Q: What does PBEsol on HSE06 geometries give for Ni on Al's site in wurtzite AlN (P63mc) (charge 0, spin 3/2, about C3v symmetry, nucleus: Al with 4 N at 1.89 to 1.90 Å, 3.07 Å from the atom with the most spin, mean of 3 alike)?
A: The quadrupole coupling eQVzz/h of ²⁷Al is 1.82 MHz and the net spin on the atom (in its Voronoi cell) is 0.009 electrons.

Task: estimate the HSE06 result for Os on Al's site in alpha-Al2O3 (R-3c) (charge +2, spin 3/2, about C3 symmetry, nucleus: Al with 6 O at 1.84 to 1.96 Å, 3.33 Å from the atom with the most spin, mean of 3 alike).
Answer: quadrupole coupling eQVzz/h of ²⁷Al -2.10 MHz, field-gradient asymmetry η 0.41, net spin on the atom (in its Voronoi cell) 0.005 electrons, net s spin on the atom (in its PAW sphere) 0.001 electrons, net p spin on the atom (in its PAW sphere) 0.002 electrons and net d spin on the atom (in its PAW sphere) 0.002 electrons